DFT results

SeO2Cl2 [Fdd2], under 2 GPa pressure by r2SCAN+D3(BJ) (remark: doubtful) → hole mass (harmonic mean over directions) 2.915 m_e
Pb3Mg2S5 [C2/m], with the lattice vectors of Pb3Cd2S5 by DFT-r2SCAN → hole mass (harmonic mean over directions) 0.287 m_e
LiNbIrIn [F-43m] by MVS → hole mass (harmonic mean over directions) 0.265 m_e
cubic KMnCl3 by DFT (LDA) → hole mass (harmonic mean over directions) 1.022 m_e, largest spin moment on one atom 4.173 μB; vs measured: KMnCl3 (β, Pnma): ordered moment = 3.78 μB (for Mn, spiral magnetic structure)
β-Ge3N4 [P63/m] by PBEsol+D3(BJ) (remark: doubtful) → hole mass (harmonic mean over directions) 7.274 m_e
C5H3BrN2O2 [P1], under 4 GPa pressure by rVV10 (remark: doubtful) → hole mass (harmonic mean over directions) 1.527 m_e
AuRhO2 [R-3m] by TASK → hole mass (harmonic mean over directions) 1.821 m_e, median energy of the optical transitions 3.907 eV
elpasolite Cs2NaYbCl6, (001)-plane biaxial strain: +2.4%, cell clamped out of plane by rSCAN (remark: doubtful) → hole mass (harmonic mean over directions) 2.035 m_e
Sc3YSe3S3 [R3] by DFT-PBEsol → hole mass (harmonic mean over directions) 0.474 m_e
beta-oxygen (O) by r2SCAN+D3(BJ) (remark: doubtful) → hole mass (harmonic mean over directions) 4.692 m_e
LaYAl2O6 [Pmma], ordered Pmma structure with 67% unlike-atom pairs by DFT (LDA) (remark: doubtful) → hole mass (harmonic mean over directions) 1.275 m_e
CCl3F3Si [C2/m], under 3 GPa pressure by BEEF-vdW → hole mass (harmonic mean over directions) 2.376 m_e
BaLa2O4 [Cmcm] by vdW-DF2 → hole mass (harmonic mean over directions) 1.848 m_e
Rb2SeI6 [Fm-3m] by DFT (LDA) (remark: doubtful) → hole mass (harmonic mean over directions) 0.809 m_e
Bi2Si2O7 [C2/m], (001)-plane biaxial strain: +1%, cell clamped out of plane by DFT-PBEsol → hole mass (harmonic mean over directions) 0.889 m_e, energy relative to the unstrained cell 1.923 meV/atom, mean in-plane stress, positive in tension 2.619 GPa
C10H8Br2Cl2N2Pt [P-1] by HSE06+D3(BJ) (remark: doubtful) → hole mass (harmonic mean over directions) 3.394 m_e